Calculations on Co4Y11Zn9 (Cmmm) with DFT (r2SCAN) yield a net spin moment of 0.06 μ_B/atom.
Calculations on InMn2O4 (I4_1/amd) with r2SCAN+U yield a net spin moment of 0.00 μ_B/atom.